Simulation summary

Q: What does r2SCAN give for a nearest-neighbor Sn_Hf–Lu_Hf pair in m-HfO₂ (net charge -1 e) (remark: such values missed their lab check, which had only other elements)?
A: The Hf 4f initial-state CLS (binding-energy scale, perfect-crystal reference) of one atom at a distance of 2.8 Å from the defect centre is -0.39 eV and the Hf 4f initial-state CLS (binding-energy scale, perfect-crystal reference) of one atom at a distance of 3.1 Å from the defect centre is -0.23 eV.

Task: estimate the r2SCAN result for a nearest-neighbor Sr_Hf–N_O pair in HfZrO₄ [Pc, No. 7] (polar orthorhombic, layer-by-layer Hf/Zr ordering on (001), defect charge -1, O site (nearest neighbors: 2 Hf at 2.12–2.24 Å, 2 Zr at 2.15–2.26 Å)) (remark: such values missed their lab check, which had only other elements; the frozen core may make Hf's shifts 10 to 20% too large).
Answer: Hf 4f initial-state CLS (binding-energy scale, perfect-crystal reference) of one atom at a distance of 2.6 Å from the defect centre -0.42 eV